SrMg5S6 (space group C2/m, #12) by PET-OMAD-S (machine-learned potential) → formation enthalpy -1.57 eV atom⁻¹
Pd8In (space group I4/mmm) by SevenNet-0 (machine-learned potential) → B_0 158 GPa
Sr4ZnCdO6 (space group C2/m, #12) by MACE-MPA-0 (machine-learned potential) (remark: doubtful: the cell and its end members may not have kept one structure) → formation energy referenced to the Immm phases of Sr2ZnO3 and Sr2CdO3 -1.262 meV/atom
Ba2HgAsSb (space group P-1, #2) by r²SCAN → calculated max. energy gap near E_F 0.473 eV, calculated occupied-unoccupied gap 0.473 eV
Cd8Se5Te3 (space group P3m1), neutral Te vacancy (site 1 of 3), 48-atom cell by HSE06 → calculated max. energy gap near E_F 0.884 eV, calculated occupied-unoccupied gap 0.884 eV
1T-PtSe2, point defect Lu_Pt, on 1 of 9 sublattice sites by OFR2 → mean density of states in a window of roughly ±0.4 eV centred on E_F 0.235 states/eV per atom
Sc3CuZn3Si2 (space group P-62m, #189), (10-10) face, d_slab = 11.1 Å by PBEsol → surface energy 1.83 J m-2
BaN6 (space group P2_1/m, #11), point defect Ge_N (site 5 of 6), on 1 of 48 sublattice sites by PBEsol → energy of substitution 4.23 eV
InGa4Bi, (11-20) surface slab, ~7 Å thick, outermost Ga replaced by Ge by r²SCAN (remark: doubtful) → vacuum work function 4.06 eV
Ta2W (space group Cmcm, #63), (110) face, d_slab = 9.4 Å by HISS → calculated E_gap 0.00 eV
Mg3V2O8 (space group Cmce, #64), point defect Sb_Mg (site 2 of 2), on 1 of 6 sublattice sites by r²SCAN → energy of substitution 6.23 eV
Mg2Cd4Hg2AsTe7 (space group P1, #1), small pair separation by r²SCAN → pair interaction energy (negative = attractive) -0.042 eV